Relaxed structures from a DFT study of these cases:
- a regular Si-Si bond with added NH near the interface of Si4O5N2 on Si(001)
- a regular Si-Si bond near the interface of Si4O5N2 on Si(001)

They can include metastable forms and reference structures, such as a clean host or a free molecule. Learned potentials proposed many of the starting structures, and made any amorphous part.

A periodic cell (H7N23O54Si154, charge -1, net moment 1 μB), relaxed in r2SCAN:
238
Lattice="11.5491 0 0 0 11.5491 0 -0.5436 -0.5228 28.8671" pbc="T T T"
N 6.365 2.615 0.083
O 10.938 7.285 0.179
O 0.378 11.385 0.256
O 3.293 11.368 0.264
Si 9.307 3.857 0.45
H 6.947 1.895 0.485
Si 10.28 11.432 0.473
Si 2.239 3.573 0.63
O 5.201 6.052 0.605
Si 4.601 7.559 0.648
Si 4.937 11.329 0.592
Si 9.484 7.459 1.008
Si 2.29 7.599 0.989
Si 5.122 3.23 1.059
Si 1.835 11.377 1.077
Si 9.47 1.802 1.769
O 5.529 8.117 1.863
Si 9.543 9.599 1.948
Si 1.759 5.538 1.984
Si 5.443 5.274 2.078
Si 1.786 1.845 2.212
Si 9.292 5.502 2.174
Si 1.808 9.446 2.338
Si 5.523 9.725 2.259
Si 5.308 1.395 2.364
Si 7.501 1.733 3.297
Si 11.282 1.867 3.373
Si 7.354 5.629 3.437
Si 11.343 5.551 3.372
Si 7.601 9.679 3.378
Si 3.59 5.585 3.504
Si 11.33 9.466 3.494
Si 3.663 9.608 3.717
Si 3.52 1.716 3.768
Si 7.475 7.639 4.708
Si 7.553 -0.059 4.835
Si 7.45 3.669 4.753
Si 11.328 3.711 4.833
Si 11.316 7.496 4.781
Si 11.322 11.455 4.772
Si 3.633 3.727 4.947
Si 3.656 7.547 4.86
Si 3.558 11.416 5.127
Si 9.383 7.547 6.134
Si 9.448 -0.103 6.201
Si 1.678 3.702 6.248
Si 5.595 3.69 6.228
Si 9.378 3.713 6.163
Si 1.69 7.542 6.175
Si 5.603 7.572 6.176
Si 5.616 11.431 6.232
Si 1.585 11.416 6.3
Si 9.393 5.642 7.538
Si 9.418 9.483 7.517
Si 1.681 1.791 7.619
Si 5.589 1.778 7.598
Si 9.427 1.804 7.57
Si 1.699 5.645 7.582
Si 5.609 5.645 7.553
Si 1.649 9.457 7.562
Si 5.58 9.487 7.558
Si 3.643 1.76 8.925
Si 7.507 1.768 8.943
Si 3.66 5.644 8.918
Si 7.503 5.642 8.945
Si 11.318 5.644 8.94
Si 3.61 9.495 8.879
Si 7.507 9.495 8.913
Si 11.312 9.48 8.935
Si 11.329 1.789 8.972
Si 3.631 -0.163 10.289
Si 7.498 -0.153 10.324
Si 11.346 -0.152 10.326
Si 3.658 3.686 10.265
Si 7.498 3.692 10.277
Si 11.352 3.706 10.307
Si 3.631 7.599 10.268
Si 7.507 7.589 10.287
Si 11.341 7.587 10.301
Si 1.751 3.664 11.645
Si 5.575 3.693 11.631
Si 9.412 3.652 11.626
Si 9.431 7.609 11.647
Si 5.56 7.664 11.615
Si 1.74 -0.165 11.695
Si 5.54 -0.155 11.666
Si 9.429 -0.149 11.693
Si 1.724 7.565 11.668
Si 9.459 5.617 12.858
Si 5.521 5.7 12.855
Si 5.545 1.764 13.021
Si 1.741 5.592 12.974
Si 1.734 1.76 13.069
Si 9.425 1.766 13.066
Si 1.789 9.469 13.087
Si 5.598 9.529 13.117
Si 9.428 9.5 13.088
Si 7.495 5.776 14.06
Si -0.227 5.444 14.261
Si 3.682 5.679 14.324
Si 7.463 1.73 14.393
Si -0.165 9.425 14.407
Si -0.196 1.713 14.45
Si 3.664 1.816 14.45
Si 3.699 9.462 14.54
Si 7.539 9.626 14.53
Si 7.316 3.861 15.306
Si -0.131 7.37 15.538
Si 7.516 7.549 15.608
Si -0.188 -0.234 15.82
Si 3.734 -0.099 15.832
Si -0.268 3.618 15.844
Si 3.607 3.811 15.761
Si 3.727 7.478 15.891
Si 7.62 -0.015 16.065
Si 9.068 3.863 16.756
Si 5.616 4.444 16.823
Si 9.482 7.09 16.779
Si 1.677 6.885 16.941
Si 1.745 0.169 17.041
Si 5.775 6.794 16.969
H 1.72 1.667 17.076
Si 1.697 4.378 17.072
Si 5.587 -0.046 17.321
N 9.293 5.432 17.422
Si 9.683 -0.037 17.484
O 8.311 2.766 17.799
O 1.367 7.853 18.249
O 5.377 10.108 18.231
N 5.664 1.337 18.449
O 6.04 3.948 18.373
N 9.783 7.636 18.424
O 10.25 1.121 18.543
O 6.288 6.964 18.531
O 9.479 10.242 18.482
Si 6.91 2.598 18.622
O 1.982 3.708 18.559
Si 9.721 6.008 18.95
Si 1.856 -0.061 19.377
Si 9.395 8.936 19.43
O 11.153 5.444 19.467
N 3.573 -0.11 19.637
O 3.425 8.664 19.581
Si 4.441 9.934 19.57
Si 1.816 8.373 19.704
Si 4.556 1.313 19.807
Si 7.156 7.049 19.898
Si 10.88 1.321 20.041
N 1.059 1.482 19.968
Si 1.937 3.032 20.034
N 7.809 8.657 20.025
O 7.42 2.313 20.126
N 8.512 5.916 20.135
N 1.198 9.987 20.089
N 3.499 2.523 20.577
O 1.378 7.095 20.696
O 7.569 -0.309 20.827
Si 0.469 5.693 20.823
O 10.377 9.023 20.778
O 5.424 9.695 20.835
O 10.609 -0.005 20.918
O 10.168 2.504 20.902
O 1.349 4.289 20.984
H 6.174 6.816 20.958
Si 7.03 9.734 21.084
Si -0.102 10.195 21.199
Si 7.065 1.181 21.253
N 5.384 1.161 21.366
Si 9.049 5.634 21.737
N 10.785 5.849 22.045
H 2.918 0.526 22.099
Si 3.891 1.62 22.083
O 8.646 4.149 22.236
Si 9.28 2.668 22.273
O 8.026 1.645 22.47
O 8.136 6.681 22.564
O 7.349 9.258 22.615
O 0.51 10.383 22.702
Si 7.267 7.8 23.321
O 5.676 7.422 23.371
O 10.217 2.455 23.566
O 3.942 2.073 23.651
H 1.365 4.741 23.727
Si 11.014 6.121 23.737
O 10.862 7.705 24.1
Si 1.007 10.9 24.184
H 7.094 4.391 24.324
N 0.918 5.419 24.329
O 3.267 8.109 24.329
O 2.505 -0.041 24.358
O 9.695 5.496 24.466
O 0.088 0.581 24.679
Si 4.74 7.523 24.688
Si 3.601 1.032 24.901
N 7.88 7.712 24.917
Si 10.493 1.679 24.955
N 0.92 9.482 25.138
N 7.147 4.944 25.169
O 4.904 0.154 25.284
Si 8.438 6.06 25.323
O 4.63 6.033 25.364
Si 10.959 8.731 25.359
O 9.843 9.889 25.427
O 9.217 0.885 25.534
Si 2.248 8.511 25.55
N 5.418 8.609 25.831
N 7.316 10.491 25.922
O 10.906 2.795 26.04
Si 1.432 5.533 25.982
Si 7.104 8.794 26.017
O 3.162 1.924 26.181
Si 5.771 5.176 26.162
O 1.883 7.071 26.21
Si 8.921 10.992 26.198
O 2.571 4.459 26.422
Si 5.991 -0.092 26.477
O 6.722 1.343 26.693
O 10.941 7.908 26.745
O 3.013 9.396 26.652
N 5.184 3.688 26.792
N 8.927 6.145 26.946
N 0.075 5.257 27.017
Si 3.5 3.272 27.067
Si 4.514 9.151 27.178
Si -0.31 3.618 27.384
O 6.337 6.07 27.4
Si 10.515 6.502 27.444
Si 6.413 2.703 27.519
O 7.521 8.391 27.537
N 5.155 10.64 27.831
O 9.198 11.022 27.801
Si 7.681 6.807 27.943
O 7.783 3.449 27.977
O 0.898 2.812 28.083
O 4.441 7.949 28.243
H 1.231 7.336 28.502
O 10.168 3.641 28.574
N 3.282 3.014 28.787

A periodic cell (H7N23O54Si154), relaxed in r2SCAN:
238
Lattice="11.5491 0 0 0 11.5491 0 -0.5436 -0.5228 28.8671" pbc="T T T"
O 10.884 7.284 0.143
Si 9.198 4.055 0.262
O 0.43 11.18 0.302
O 3.33 11.273 0.347
O 5.161 6.045 0.55
N 9.279 2.413 0.609
Si 4.577 7.557 0.619
Si 10.344 11.165 0.577
Si 4.976 11.267 0.642
Si 2.17 3.577 0.652
Si 5.179 3.302 0.769
Si 9.434 7.352 0.984
Si 2.281 7.576 1.011
Si 1.869 11.286 1.134
O 5.566 8.072 1.809
Si 9.573 1.427 1.987
Si 5.462 5.24 1.994
Si 1.81 5.519 2.034
Si 9.556 9.413 2.009
Si 5.504 1.484 2.113
Si 1.835 1.795 2.196
Si 9.375 5.401 2.174
Si 5.561 9.652 2.291
Si 1.848 9.38 2.417
Si 7.568 1.617 3.342
Si 7.392 5.539 3.383
Si 11.398 5.505 3.399
Si 7.621 9.596 3.423
Si 11.394 1.795 3.452
Si 3.667 5.551 3.502
Si 11.361 9.392 3.541
Si 3.7 1.708 3.6
Si 3.724 9.534 3.757
Si 7.497 3.598 4.738
Si 7.505 7.539 4.701
Si 11.354 7.431 4.818
Si 11.372 11.389 4.813
Si 3.703 3.663 4.9
Si 11.385 3.666 4.861
Si 3.714 7.483 4.888
Si 7.553 11.404 4.885
Si 3.647 11.432 5.041
Si 9.408 7.488 6.142
Si 5.642 3.636 6.215
Si 1.754 3.661 6.234
Si 9.417 3.668 6.163
Si 1.741 7.489 6.188
Si 5.652 7.506 6.195
Si 9.477 11.403 6.212
Si 1.681 11.395 6.263
Si 5.632 11.375 6.26
Si 9.42 5.592 7.548
Si 1.713 9.434 7.538
Si 9.443 9.437 7.518
Si 5.622 1.736 7.602
Si 1.726 1.754 7.608
Si 9.454 1.764 7.575
Si 1.752 5.595 7.588
Si 5.648 5.584 7.563
Si 5.607 9.429 7.572
Si 3.675 1.729 8.926
Si 7.535 1.736 8.947
Si 3.699 5.605 8.928
Si 11.356 5.606 8.93
Si 3.641 9.453 8.886
Si 7.535 9.461 8.917
Si 11.359 9.457 8.905
Si 11.367 1.758 8.957
Si 7.534 5.601 8.956
Si -0.177 -0.183 10.309
Si 7.52 -0.182 10.322
Si -0.176 3.673 10.296
Si 3.681 3.651 10.269
Si 7.519 3.657 10.283
Si -0.175 7.564 10.276
Si 3.654 7.566 10.271
Si 7.528 7.557 10.287
Si 3.654 11.354 10.284
Si 1.766 3.643 11.64
Si 9.435 3.628 11.62
Si 5.595 3.667 11.634
Si 5.58 7.643 11.617
Si 9.46 7.592 11.632
Si 1.758 -0.187 11.688
Si 5.56 -0.177 11.662
Si 9.454 -0.17 11.682
Si 1.74 7.542 11.665
Si 9.476 5.6 12.842
Si 5.531 5.679 12.851
Si 5.556 1.743 13.019
Si 1.747 5.571 12.967
Si 1.739 1.742 13.06
Si 9.438 1.747 13.056
Si 1.795 9.451 13.084
Si 5.609 9.512 13.115
Si 9.443 9.484 13.077
Si 7.511 5.768 14.041
Si -0.223 5.43 14.251
Si 3.685 5.665 14.31
Si -0.192 1.705 14.441
Si 7.474 1.717 14.383
Si 3.665 1.806 14.437
Si -0.161 9.418 14.405
Si 3.705 9.456 14.529
Si 7.55 9.623 14.517
Si 7.319 3.853 15.284
Si -0.136 7.358 15.526
Si 7.521 7.545 15.586
Si 3.598 3.802 15.749
Si -0.195 -0.233 15.814
Si 3.725 -0.102 15.819
Si -0.277 3.609 15.838
Si 3.722 7.471 15.869
Si 7.614 -0.014 16.063
Si 9.053 3.858 16.75
Si 5.609 4.449 16.791
Si 9.476 7.081 16.773
Si 5.767 6.802 16.941
Si 1.674 6.88 16.926
Si 1.737 0.184 17.026
H 1.724 1.683 17.031
Si 1.687 4.374 17.064
Si 5.569 -0.033 17.313
N 9.268 5.427 17.414
Si 9.673 -0.026 17.485
O 8.286 2.761 17.78
O 1.363 7.853 18.221
O 5.346 10.12 18.212
O 6.025 3.968 18.341
N 5.636 1.355 18.43
N 9.761 7.635 18.41
O 10.22 1.132 18.548
O 6.263 6.984 18.501
O 9.482 10.239 18.459
Si 6.883 2.614 18.606
O 1.957 3.721 18.554
Si 9.677 6.01 18.949
Si 1.824 -0.04 19.36
Si 9.379 8.939 19.415
O 11.107 5.442 19.461
N 3.54 -0.092 19.615
O 3.401 8.678 19.569
Si 4.41 9.953 19.555
Si 1.791 8.385 19.681
Si 4.519 1.333 19.789
Si 7.114 7.082 19.88
N 1.022 1.499 19.961
Si 1.899 3.052 20.034
N 7.783 8.685 19.994
N 1.164 9.999 20.041
Si 10.844 1.332 20.055
O 7.378 2.36 20.116
N 8.458 5.941 20.125
N 3.465 2.543 20.564
O 1.338 7.113 20.671
O 7.543 -0.263 20.76
Si 0.421 5.718 20.816
O 10.358 9.025 20.761
O 5.403 9.726 20.811
O 10.581 -0.004 20.916
O 10.127 2.505 20.928
H 6.12 6.865 20.93
O 1.299 4.308 20.979
Si 7.011 9.781 21.04
Si 7.024 1.21 21.225
Si -0.118 10.198 21.174
N 5.346 1.169 21.34
Si 8.987 5.678 21.735
N 10.723 5.917 22.021
H 2.877 0.554 22.087
Si 3.863 1.637 22.069
O 8.602 4.186 22.23
Si 9.215 2.695 22.284
O 7.958 1.671 22.46
O 8.076 6.742 22.554
O 7.343 9.34 22.576
O 0.545 10.381 22.654
O 5.632 7.538 23.337
Si 7.226 7.895 23.3
O 3.945 2.083 23.635
O 10.094 2.476 23.611
H 1.256 4.821 23.692
Si 10.942 6.232 23.704
O 10.777 7.811 24.087
Si 1.005 10.932 24.134
H 7.066 4.449 24.304
N 0.867 5.561 24.262
O 3.226 8.22 24.304
O 2.513 -0.03 24.351
O 9.629 5.595 24.44
O 0.041 0.596 24.567
Si 4.697 7.62 24.654
Si 3.571 1.081 24.904
N 7.823 7.838 24.901
Si 10.511 1.717 24.97
N 7.074 5.044 25.12
N 0.87 9.552 25.125
O 4.557 6.122 25.306
Si 8.36 6.168 25.283
O 4.907 0.33 25.432
Si 10.907 8.818 25.36
Si 2.207 8.597 25.529
O 9.79 9.978 25.469
O 9.3 0.988 25.778
N 5.375 8.705 25.811
O -0.416 2.853 25.924
Si 1.36 5.648 25.914
Si 7.057 8.912 26.034
N 7.29 10.64 26.049
O 2.988 1.994 26.105
Si 5.686 5.238 26.103
O 1.851 7.16 26.19
Si 8.925 11.054 26.328
O 2.434 4.52 26.352
O 2.964 9.477 26.642
Si 5.94 0.005 26.662
N 5.027 3.762 26.716
O 10.899 7.998 26.748
N 0.019 5.366 26.94
N 8.85 6.27 26.897
Si 3.357 3.341 26.968
Si 4.453 9.181 27.167
O 6.495 1.415 27.261
Si -0.389 3.737 27.272
O 6.239 6.166 27.327
Si 10.444 6.576 27.397
O 7.442 8.457 27.557
Si 6.034 2.884 27.839
Si 7.591 6.856 27.909
N 5.114 10.61 27.888
O 9.211 10.96 27.939
O 9.772 3.872 28.03
O 7.309 3.791 28.239
O 4.35 7.966 28.216
O 0.59 2.941 28.274
H 1.185 7.315 28.539
H 8.682 1.332 28.628
N 3.148 3.005 28.685

A periodic cell (H7N23O54Si154, charge +1, net moment 1 μB), relaxed in r2SCAN:
238
Lattice="11.5491 0 0 0 11.5491 0 -0.5436 -0.5228 28.8671" pbc="T T T"
O 10.888 7.273 0.149
Si 9.202 4.042 0.26
O 0.434 11.171 0.326
O 3.336 11.268 0.374
N 9.289 2.401 0.613
O 5.167 6.034 0.563
Si 4.587 7.548 0.625
Si 10.345 11.155 0.582
Si 4.985 11.264 0.643
Si 2.17 3.568 0.654
Si 5.177 3.288 0.767
Si 9.436 7.342 0.983
Si 2.289 7.564 1.014
Si 1.873 11.277 1.148
O 5.574 8.066 1.817
Si 9.576 1.42 1.993
Si 5.469 5.226 2.002
Si 1.815 5.51 2.049
Si 9.557 9.4 2.017
Si 5.513 1.479 2.128
Si 1.836 1.792 2.216
Si 9.383 5.389 2.174
Si 5.569 9.642 2.305
Si 1.851 9.36 2.431
Si 7.576 1.609 3.352
Si 7.402 5.525 3.386
Si 11.4 5.494 3.405
Si 7.628 9.588 3.436
Si 11.395 1.785 3.462
Si 3.672 5.534 3.509
Si 11.362 9.386 3.548
Si 3.706 1.696 3.608
Si 3.725 9.523 3.766
Si 7.502 3.59 4.747
Si 7.511 7.526 4.707
Si 11.362 7.42 4.825
Si 11.377 11.378 4.827
Si 3.707 3.652 4.915
Si 11.387 3.659 4.872
Si 3.721 7.467 4.899
Si 7.56 11.395 4.897
Si 3.654 11.419 5.056
Si 9.413 7.481 6.146
Si 5.648 3.625 6.223
Si 1.757 3.65 6.242
Si 9.421 3.658 6.172
Si 1.746 7.481 6.195
Si 5.659 7.497 6.201
Si 9.481 11.395 6.224
Si 1.685 11.386 6.274
Si 5.64 11.366 6.271
Si 1.723 9.423 7.549
Si 9.45 9.427 7.526
Si 1.731 1.745 7.619
Si 5.626 1.728 7.612
Si 9.459 1.756 7.585
Si 1.757 5.585 7.595
Si 5.649 5.574 7.569
Si 9.426 5.584 7.553
Si 5.612 9.419 7.58
Si 3.68 1.721 8.935
Si 3.704 5.598 8.935
Si 11.36 5.6 8.935
Si 3.65 9.445 8.895
Si 11.363 9.449 8.912
Si 7.541 9.453 8.923
Si 7.54 1.727 8.955
Si 11.37 1.749 8.965
Si 7.539 5.595 8.959
Si 3.683 3.644 10.274
Si -0.17 3.666 10.3
Si 7.522 3.651 10.285
Si 7.532 7.548 10.29
Si -0.168 7.554 10.281
Si 3.66 7.555 10.278
Si 3.66 11.346 10.292
Si -0.17 11.357 10.314
Si 7.526 11.358 10.326
Si 1.77 3.636 11.646
Si 9.44 3.621 11.622
Si 5.599 3.661 11.638
Si 5.586 7.636 11.624
Si 9.465 7.586 11.635
Si 1.762 -0.195 11.694
Si 5.566 -0.184 11.669
Si 9.459 -0.178 11.684
Si 1.745 7.536 11.672
Si 9.481 5.593 12.842
Si 5.532 5.671 12.856
Si 5.562 1.738 13.023
Si 1.751 5.565 12.97
Si 1.744 1.734 13.063
Si 9.444 1.739 13.056
Si 1.801 9.444 13.09
Si 5.615 9.505 13.119
Si 9.449 9.477 13.079
Si 7.516 5.761 14.046
Si -0.218 5.423 14.257
Si 3.688 5.659 14.318
Si -0.187 1.697 14.447
Si 7.481 1.71 14.387
Si 3.67 1.799 14.443
Si -0.158 9.412 14.412
Si 3.71 9.45 14.535
Si 7.556 9.617 14.522
Si 7.322 3.846 15.285
Si -0.13 7.351 15.53
Si 7.525 7.538 15.588
Si -0.189 -0.24 15.819
Si 3.73 -0.109 15.824
Si -0.27 3.603 15.839
Si 3.602 3.795 15.752
Si 3.728 7.465 15.874
Si 7.619 -0.021 16.067
Si 9.057 3.85 16.757
Si 5.615 4.443 16.797
Si 9.481 7.072 16.78
Si 5.773 6.797 16.948
Si 1.678 6.874 16.934
Si 1.741 0.178 17.034
H 1.725 1.677 17.028
Si 1.694 4.367 17.073
Si 5.573 -0.039 17.321
N 9.273 5.419 17.417
Si 9.681 -0.033 17.495
O 8.29 2.752 17.78
O 1.365 7.848 18.225
O 5.35 10.112 18.213
O 6.033 3.961 18.342
N 5.64 1.349 18.433
N 9.763 7.627 18.413
O 6.271 6.977 18.503
O 9.487 10.229 18.46
O 10.225 1.126 18.554
Si 6.888 2.606 18.613
O 1.962 3.709 18.557
Si 9.68 6.002 18.956
Si 1.829 -0.048 19.37
Si 9.383 8.932 19.421
O 11.112 5.435 19.463
N 3.546 -0.099 19.616
O 3.406 8.67 19.568
Si 4.415 9.944 19.559
Si 1.796 8.377 19.687
Si 4.524 1.326 19.796
Si 7.118 7.075 19.887
N 1.027 1.49 19.966
Si 1.904 3.043 20.041
N 7.788 8.678 19.998
N 1.17 9.992 20.046
Si 10.849 1.325 20.064
O 7.385 2.351 20.12
N 8.461 5.933 20.13
N 3.47 2.535 20.57
O 1.342 7.105 20.673
O 7.549 -0.271 20.763
Si 0.425 5.71 20.82
O 10.364 9.016 20.763
O 5.408 9.719 20.813
O 10.586 -0.014 20.921
O 10.132 2.497 20.935
H 6.121 6.858 20.934
O 1.303 4.301 20.981
Si 7.016 9.775 21.046
Si 7.03 1.202 21.232
Si -0.113 10.188 21.179
N 5.352 1.162 21.345
Si 8.99 5.67 21.741
N 10.726 5.909 22.025
H 2.883 0.547 22.092
Si 3.869 1.63 22.075
O 8.605 4.178 22.236
Si 9.219 2.687 22.291
O 7.964 1.663 22.466
O 8.079 6.734 22.56
O 7.347 9.333 22.581
O 0.551 10.366 22.658
O 5.635 7.532 23.343
Si 7.23 7.887 23.304
O 3.95 2.074 23.643
O 10.097 2.47 23.619
H 1.265 4.817 23.697
Si 10.946 6.224 23.709
O 10.78 7.802 24.094
Si 1.01 10.921 24.137
H 7.065 4.442 24.31
N 0.871 5.554 24.268
O 3.229 8.215 24.314
O 2.518 -0.042 24.356
O 9.634 5.586 24.447
O 0.044 0.584 24.566
Si 4.7 7.614 24.659
Si 3.575 1.07 24.908
N 7.826 7.829 24.907
Si 10.52 1.707 24.973
N 7.077 5.035 25.128
N 0.874 9.544 25.134
O 4.559 6.117 25.315
Si 8.364 6.159 25.286
O 4.91 0.32 25.441
Si 10.911 8.81 25.366
Si 2.208 8.588 25.538
O 9.793 9.969 25.475
O 9.311 0.982 25.79
N 5.38 8.699 25.818
O -0.396 2.838 25.927
Si 1.361 5.641 25.919
Si 7.062 8.905 26.038
O 2.992 1.982 26.113
Si 5.688 5.233 26.107
N 7.296 10.633 26.058
O 1.853 7.152 26.202
Si 8.932 11.047 26.331
O 2.434 4.512 26.363
Si 5.947 -0.001 26.665
N 5.028 3.756 26.723
O 2.965 9.466 26.657
O 10.902 7.991 26.757
N 0.02 5.358 26.947
N 8.851 6.262 26.903
Si 3.359 3.331 26.966
Si 4.457 9.173 27.171
O 6.502 1.408 27.268
Si -0.389 3.727 27.27
O 6.239 6.156 27.338
Si 10.445 6.569 27.399
O 7.443 8.45 27.565
Si 6.036 2.875 27.84
Si 7.592 6.849 27.91
N 5.117 10.604 27.896
O 9.22 10.95 27.946
O 9.76 3.85 28.01
O 4.359 7.964 28.23
O 0.577 2.939 28.293
O 7.3 3.785 28.263
H 1.187 7.306 28.546
H 8.703 1.32 28.631
N 3.146 2.993 28.691

A periodic cell (H7N23O54Si154, charge +2), relaxed in r2SCAN:
238
Lattice="11.5491 0 0 0 11.5491 0 -0.5436 -0.5228 28.8671" pbc="T T T"
O 10.887 7.27 0.15
Si 9.203 4.039 0.252
O 0.434 11.17 0.341
O 3.337 11.271 0.391
N 9.3 2.399 0.611
O 5.168 6.031 0.568
Si 4.593 7.547 0.623
Si 10.343 11.154 0.58
Si 4.988 11.269 0.639
Si 2.164 3.569 0.651
Si 5.169 3.283 0.758
Si 9.435 7.341 0.977
Si 2.292 7.562 1.01
Si 1.873 11.277 1.155
O 5.578 8.068 1.818
Si 9.574 1.42 1.992
Si 5.471 5.222 2.002
Si 9.556 9.396 2.021
Si 5.514 1.482 2.136
Si 1.816 5.511 2.058
Si 1.833 1.796 2.228
Si 9.386 5.387 2.168
Si 5.572 9.64 2.312
Si 1.85 9.351 2.437
Si 7.579 1.609 3.353
Si 7.407 5.521 3.384
Si 11.399 5.492 3.404
Si 7.63 9.587 3.441
Si 11.392 1.782 3.467
Si 3.674 5.527 3.51
Si 11.359 9.388 3.549
Si 3.706 1.694 3.61
Si 3.723 9.521 3.768
Si 7.512 7.522 4.707
Si 7.503 3.591 4.75
Si 11.366 7.417 4.827
Si 11.379 11.375 4.835
Si 3.706 3.649 4.922
Si 11.385 3.659 4.876
Si 3.723 7.461 4.903
Si 7.563 11.395 4.9
Si 3.656 11.413 5.062
Si 9.414 7.483 6.145
Si 1.756 3.648 6.244
Si 5.65 3.624 6.225
Si 9.421 3.658 6.174
Si 1.747 7.482 6.195
Si 5.662 7.497 6.201
Si 9.481 11.396 6.229
Si 1.687 11.385 6.28
Si 5.644 11.366 6.274
Si 9.451 9.426 7.527
Si 1.732 1.745 7.623
Si 5.626 1.728 7.616
Si 9.46 1.757 7.588
Si 1.758 5.583 7.595
Si 5.647 5.573 7.57
Si 9.428 5.584 7.552
Si 1.729 9.42 7.555
Si 5.614 9.418 7.581
Si 3.681 1.72 8.938
Si 3.705 5.599 8.934
Si 11.361 5.602 8.933
Si 3.655 9.445 8.899
Si 7.542 9.453 8.923
Si 11.363 9.45 8.911
Si 7.541 1.727 8.955
Si 11.37 1.749 8.966
Si 7.54 5.597 8.956
Si 3.682 3.646 10.273
Si -0.168 3.668 10.297
Si 7.522 3.654 10.28
Si 7.532 7.547 10.287
Si -0.165 7.554 10.278
Si 3.661 7.553 10.279
Si 3.662 11.347 10.295
Si -0.167 11.357 10.312
Si 7.527 11.359 10.324
Si 1.769 3.639 11.646
Si 9.441 3.622 11.617
Si 5.6 3.663 11.636
Si 5.589 7.636 11.626
Si 9.466 7.588 11.632
Si 1.761 -0.193 11.695
Si 5.569 -0.184 11.67
Si 9.46 -0.177 11.68
Si 1.746 7.539 11.671
Si 9.482 5.594 12.836
Si 5.529 5.67 12.854
Si 5.562 1.741 13.02
Si 9.446 1.738 13.049
Si 1.752 5.569 12.966
Si 1.745 1.735 13.06
Si 1.802 9.445 13.09
Si 5.615 9.505 13.117
Si 9.45 9.479 13.074
Si 7.518 5.762 14.046
Si -0.219 5.426 14.256
Si 3.686 5.662 14.32
Si -0.187 1.697 14.446
Si 7.485 1.709 14.386
Si 3.669 1.8 14.443
Si -0.16 9.414 14.413
Si 3.711 9.453 14.536
Si 7.558 9.618 14.521
Si 7.318 3.845 15.28
Si -0.127 7.353 15.527
Si 7.525 7.54 15.583
Si 3.602 3.794 15.749
Si -0.186 -0.238 15.817
Si 3.729 -0.107 15.824
Si -0.266 3.605 15.833
Si 3.729 7.469 15.874
Si 7.62 -0.021 16.064
Si 9.056 3.85 16.758
Si 5.616 4.445 16.797
Si 9.481 7.071 16.782
Si 1.677 6.877 16.938
Si 1.742 0.18 17.037
H 1.722 1.679 17.02
Si 5.774 6.8 16.95
Si 1.695 4.368 17.077
Si 5.573 -0.038 17.325
N 9.273 5.418 17.413
Si 9.684 -0.031 17.501
O 8.288 2.751 17.773
O 1.362 7.853 18.222
O 5.349 10.112 18.208
O 6.036 3.962 18.338
N 5.639 1.351 18.43
N 9.761 7.626 18.41
O 6.275 6.978 18.5
O 9.487 10.226 18.454
O 10.224 1.129 18.555
Si 6.888 2.605 18.614
O 1.963 3.705 18.554
Si 9.679 6.002 18.958
Si 1.83 -0.047 19.376
Si 9.382 8.931 19.422
O 11.112 5.436 19.458
N 3.547 -0.099 19.612
O 3.406 8.669 19.56
Si 4.415 9.943 19.557
Si 1.797 8.378 19.687
Si 4.523 1.327 19.797
Si 7.117 7.076 19.89
N 1.027 1.49 19.965
Si 1.904 3.043 20.043
N 7.787 8.678 19.996
N 1.171 9.992 20.044
Si 10.849 1.325 20.069
O 7.388 2.35 20.117
N 8.459 5.933 20.128
N 3.471 2.535 20.569
O 1.341 7.105 20.668
O 7.549 -0.27 20.759
Si 0.423 5.711 20.818
O 10.366 9.013 20.759
O 5.409 9.718 20.81
O 10.586 -0.017 20.919
O 10.133 2.497 20.939
H 6.115 6.859 20.931
O 1.302 4.301 20.977
Si 7.016 9.776 21.046
Si 7.032 1.202 21.232
Si -0.112 10.186 21.18
N 5.353 1.164 21.343
Si 8.989 5.669 21.741
N 10.725 5.909 22.023
H 2.885 0.547 22.091
Si 3.871 1.631 22.076
O 8.603 4.178 22.234
Si 9.219 2.689 22.294
O 7.965 1.662 22.466
O 8.077 6.735 22.558
O 7.347 9.334 22.58
O 0.553 10.36 22.657
O 5.633 7.533 23.343
Si 7.228 7.889 23.303
O 3.951 2.073 23.645
O 10.094 2.476 23.624
H 1.27 4.822 23.695
Si 10.944 6.223 23.707
O 10.778 7.801 24.095
Si 1.01 10.917 24.135
H 7.061 4.442 24.311
N 0.869 5.553 24.268
O 3.227 8.217 24.317
O 2.518 -0.045 24.356
O 9.632 5.586 24.446
O 0.042 0.581 24.558
Si 4.698 7.616 24.658
Si 3.574 1.067 24.906
N 7.824 7.829 24.907
Si 10.524 1.706 24.971
N 7.075 5.035 25.13
N 0.873 9.544 25.136
O 4.556 6.12 25.317
Si 8.362 6.159 25.283
O 4.909 0.32 25.444
Si 10.91 8.809 25.365
Si 2.206 8.588 25.541
O 9.791 9.967 25.475
O 9.317 0.984 25.797
N 5.379 8.701 25.818
O -0.379 2.831 25.927
Si 1.358 5.642 25.917
Si 7.062 8.906 26.037
O 2.991 1.978 26.114
Si 5.686 5.235 26.106
N 7.297 10.634 26.061
O 1.852 7.151 26.207
Si 8.934 11.048 26.329
O 2.428 4.511 26.368
Si 5.949 0 26.662
N 5.025 3.758 26.724
O 2.961 9.464 26.664
O 10.9 7.993 26.759
N 0.016 5.357 26.947
N 8.848 6.263 26.903
Si 3.356 3.33 26.958
Si 4.457 9.174 27.168
O 6.504 1.409 27.27
Si -0.395 3.727 27.262
O 6.234 6.155 27.342
Si 10.443 6.57 27.396
O 7.44 8.451 27.566
Si 6.032 2.874 27.835
Si 7.589 6.85 27.905
N 5.116 10.607 27.898
O 9.223 10.947 27.947
O 9.741 3.839 27.983
O 4.362 7.97 28.236
O 0.557 2.946 28.309
O 7.286 3.786 28.284
H 1.184 7.307 28.546
H 8.725 1.318 28.628
N 3.137 2.99 28.69
